DFT results

When SiAsTe (Pnna) (temperature: 600, bands: hse06, carriers: electrons, doping: 19) is calculated with perturbation theory (r2SCAN), the AMSET input high-frequency relative permittivity is 8.9. We ran perturbation theory (r2SCAN) on Cu3TaSe2S2 (Cmm2, #35) (temperature: 600, bands: hse06, carriers: holes, doping: 19) and found that its AMSET input high-frequency relative permittivity is 6.2. We ran r2SCAN, from the Fermi surface on KHf2Zr4As3Te6 (C2/m, #12) and found that its ⟨ħω_p⟩ is 3.11 eV. We ran DFT-r2SCAN on Zr3GeO (Cmcm, #63) and found that its net spin moment is 0.00 Bohr magnetons per atom. When Ti3BeB5 (titanium beryllium boride) (R32, #155) is calculated with phonons alone in r2SCAN, at 300 K, the electron mean free path λ at 300 K (r2SCAN) is 18.8 nm. When beta-indium(III) sulfide is calculated with DFT-r2SCAN, the net spin moment is 0.00 Bohr magnetons per atom. We ran DFT-PBEsol on the Ru-Rh compound RuRh3 (R-3m, #166) and found that its elastic shear modulus is 185 GPa and its elastic modulus (E) is 463 GPa. When NbMoO5 (niobium molybdenum oxide) (Cm, #8) (temperature: 300) is calculated with Boltzmann equation in r2SCAN+U (remark: without scattering by spins), the average lattice thermal conductivity at 300 K from the Boltzmann transport equation with r2SCAN+U is 10.15 W/(m K), the lattice thermal conductivity along the least conductive direction at 300 K (r2SCAN+U) is 8.27 W/(m K) and the ratio of the largest to the smallest principal lattice thermal conductivity at 300 K in r2SCAN with a Hubbard U correction is 1.6. When Li8AlN (lithium aluminum nitride) (P3m1, #156) is calculated with DFT-r2SCAN, the principal plasma energy ratio ħω_p,mid/ħω_p,max is 1, the solar absorption efficiency of a flat surface is 9 %, the luminous transmittance in daylight (10 nm film) is 79 %, the localized surface plasmon resonance quality factor −ε_1/ε_2 at 800 nm is 7.18, the reflectance at 800 nm is 93 % and the reflectance difference between polarizations at 800 nm is 5 points. We ran perturbation theory (r2SCAN) on Ag2MgGeTe4 (I-42m, #121) (temperature: 900, bands: hse06, carriers: holes, doping: 19) and found that its AMSET input high-frequency relative permittivity is 10.3. We ran r2SCAN+rVV10 on OsW2Te4 (osmium tungsten telluride) (C2/m, #12) and found that its elastic shear modulus is 50 GPa and its elastic modulus (E) is 128 GPa. We ran HSE06+D3 on MgSb2I2 (R3m) and found that its calculated direct gap E_g^dir is 1.97 eV, its crystallographic density D_x is 5.31 g/cm3 and its energy above the convex hull of competing phases is 76 meV atom⁻¹. When ScTa2S6 (scandium tantalum sulfide) (P-31m, #162) is calculated with r2SCAN+rVV10, the cell volume per atom is 20.5 Å^3/atom. We ran Boltzmann equation in PET-MAD, on a structure that the potential relaxed and DFT didn't on KCaBr3 (Pnma) (temperature: 300) and found that its direction-averaged lattice thermal conductivity at 300 K from the phonon BTE with a machine-learning interatomic potential is 0.64 W/(m K), its lattice thermal conductivity along the most conductive direction at 300 K from the Boltzmann transport equation with a machine-learned potential is 0.70 W/(m K), its min. principal κ_L (300 K, BTE, MLIP) is 0.56 W/(m K), its ratio of maximum to minimum directional lattice thermal conductivity at 300 K from the Boltzmann transport equation with a machine learning interatomic potential is 1.24, its average isotopically pure lattice thermal conductivity at 300 K (BTE, machine-learning potential) is 0.64 W/(m K) and its MLIP-BTE average phonon linewidth normalized by frequency at 300 K is 7.20 %. When ScTa3O6 (P6322) is calculated with DFT-HSE06, the net spin moment is 0.00 Bohr magnetons per atom. When CaCuTiNbO6 (R3, #146) is calculated with DFT-HSE06, the calculated direct gap E_g^dir is 2.47 eV, the calculated E_g (with SOC) is 2.34 eV, the crystallographic density D_x is 4.99 g/cm3 and the energy above the convex hull of competing phases is 116 meV atom⁻¹. We ran phonons alone in r2SCAN, at 300 K on Ti2CuAl5 (P4/mmm) (spin-orbit: if heavy) and found that its resistivity due to phonon scattering at 300 K, calculated with the r2SCAN functional and any correction for spin-orbit interaction is 9.12 uOhm cm and its electron mean free path λ at 300 K (r2SCAN, with any SOC correction) is 17.9 nm. We ran revTPSS on Pt2ZnGa2Ge (platinum zinc gallium germanide) (Pnma, #62) and found that its calculated band gap E_g is 0.00 eV. We ran DFT-r2SCAN on NaLiB2C2 (Pbam, #55) and found that its ΔE_f is -0.18 eV atom⁻¹. When AgMgF5 (silver magnesium fluoride) (C2/c, #15) (wavelength: 193) is calculated with HSE06 with independent particles, at long wavelengths, the independent-particle refractive index n(λ → ∞) from the HSE06 band structure is 1.66 and the static-limit birefringence Δn(0) at the HSE06 independent-particle level is 0.334. When CaAsPO6 (P-6c2, #188) is calculated with DFT-r2SCAN, the crystallographic density D_x is 4.14 g/cm3, the energy above the convex hull of competing phases is 111 meV atom⁻¹ and the cohesive energy is 5.04 eV atom⁻¹. We ran r2SCAN+rVV10 on the (0001) surface of Ni2SbTe2 (P6_3/mmc, #194) (treated as non-magnetic) and found that its work function Φ is 4.87 eV. We ran DFT-r2SCAN on L12 CoNi3 (Pm-3m) and found that its ΔE_f is 0.03 eV atom⁻¹. When Ag6Cd3Sb4Se9S3 (P1, #1) is calculated with DFT-r2SCAN, the lattice thermal conductivity along the a axis at 300 K from the Boltzmann transport equation with r2SCAN is 0.45 W/(m K), the BTE-calculated b-direction phonon thermal conductivity κ_ph at 300 K in r2SCAN is 0.44 W/(m K), the c-axis lattice thermal conductivity at 300 K from the Boltzmann transport equation with r2SCAN is 0.41 W/(m K), the Λ_50 at 300 K (phonon BTE, r2SCAN) is 33.6 nm, the lattice contribution to the thermal conductivity at 300 K (directional average, single isotope per element, r2SCAN + BTE) is 0.44 W/(m K) and the four-phonon scattering rate of heat-carrying phonons normalized to their total rate at 300 K (Boltzmann equation, r2SCAN functional) is 26.6 %.